clean TiN(100), reaction C5H13O2Si* + H2 → C5H14O2Si + H* at a full inhibitor layer of trimethoxy(propyl)silane (bound by Si(nPr)(OMe)3 → SiC5H13O2* + CH3O*; 1.7 per nm²), surface cell area 1.78 nm², p = 10 Pa by transition-state theory on rev-vdW-DF2//r2SCAN+rVV10 (remark: r2SCAN+rVV10 missed its lab check on layers' densities and losses; a higher saddle may lie on the way) => lg(r_net / s⁻¹) per site, competing pathways excluded, T = 150 °C -14.4, lg(r_net / s⁻¹) per site, competing pathways excluded, T = 250 °C -10.9, lg(r_net / s⁻¹) per site, competing pathways excluded, T = 350 °C -8.4, lg(r_net / s⁻¹) per site, competing pathways excluded, T = 450 °C -6.7